{"compound": "K₂HgSiO₄", "space_group": "I4̄", "method": "HSE06 with spin-orbit coupling where it matters", "electron band mass [m_e]": 0.55}
{"compound": "TaMoN", "space_group": "P4/nmm", "system": "spin-orbit: if heavy", "method": "the Boltzmann equation for a metal (on r²SCAN's electron-phonon coupling, with PBEsol's spin-orbit correction)", "resistivity due to phonon scattering at 300 K, calculated with the r2SCAN functional and any correction for spin-orbit interaction [μΩ-cm]": 12.76, "phonon-limited resistivity along the most conductive direction at 300 K [μΩ-cm]": 9.06, "ratio of the resistivity along the least conductive direction to that along the most conductive": 7.75, "electron λ_mfp (300 K, r2SCAN, any SOC correction applied) [nm]": 15.7, "Drude relaxation time at 300 K (r2SCAN, with any spin-orbit correction) [fs]": 13.2, "ρ(300 K) for 8 nm × 8 nm wire (r2SCAN, SOC-corrected where applicable) [μΩ-cm]": 24.7}